{"formula": "Ti4FeCo3", "sg": "I4/mmm", "case": "I4/mmm order with 42% unlike pairs", "xc": "PET-OMat-S (machine-learned potential)", "formation energy per atom [eV/atom]": -0.40}
{"formula": "BaLaCuS2Se", "sg": "Cmcm", "xc": "r2SCAN", "volume per atom [Å3/atom]": 26.7}
{"formula": "GaSe2", "sg": "P1", "case": "uniaxial strain ∥ [100]: +2.4%, transverse dimensions constant", "xc": "r2SCAN", "conduction-band effective mass [m0]": 0.25}
{"formula": "Mn2CoPd", "sg": "P4/mmm", "xc": "PBEsol", "remark": "doubtful", "average Fermi velocity [10⁵ m/s]": 3.318}